First-principles data

ULa2O6 (P-3m1) / DFT-PBEsol / θD^el: 358.3 K
RhAgPtNiAl4 (Pmmm) / DFT-PBEsol / θD^el: 327.4 K
NbCoNi (Cmcm) / DFT-PBEsol / θD^el: 439.0 K
LiBSe2 (I-42d) / DFT-PBEsol / θD^el: 329.9 K
WRh3 (I4/mmm) / PET-MAD-S 1.6 (machine-learned potential) / θD^el: 414.1 K
SrCaMgPAs (Cmc21) / DFT-PBEsol / θD^el: 335.0 K
Ga2Al3BAs6 (Cm) / PET-OMAD-S (machine-learned potential) / θD^el: 362.2 K
niobium dioxide (C2/m) / DFT-HSE06 / θD^el: 491.1 K; vs measured: NbO2 (tetragonal, I41/a): Debye temperature 594.8 K (296 K, from elastic constants, Hill average of measured single-crystal constants)
Pt2NiAg3 (C2/m) / DFT-r2SCAN / θD^el: 260.9 K
Nb2Mo5 (C2/m) / DFT-HSE06 / θD^el: 447.4 K
Mo2IrCo (P4/mmm) / DFT-r2SCAN / θD^el: 468.6 K
TiTaIrRu5 (Pmm2), lattice parameters set to TiTaIrCo5 values / DFT-r2SCAN / θD^el: 553.5 K
Zr2FeZn3 (P63/mmc) / DFT-PBEsol / θD^el: 374.9 K
ordered MgS0.25Se0.75 (Pmm2) / BLYP+D3(BJ) / θD^el: 272.2 K
La4SbAs2Te (P2/m) / DFT-HSE06 / θD^el: 259.2 K
Ta4IrZn3 (Pmmm) / DFT-PBEsol / θD^el: 301.2 K